Computed values

Zn3Se2Te (I-4m2, No. 119), Se-site As (As_{Se}), substituted fraction x = 1/10
functional: r2SCAN+D3(BJ)-ATM
substitution energy: 2.04 eV